DFT results

WC predicts that CdZn4S2Te3 (Cm) has a calculated band gap of 0.8 eV.
r2SCAN+D3(BJ)-ATM predicts that Rb2BaPtO4 (I-4m2) has a formation energy of -1.6 eV per atom.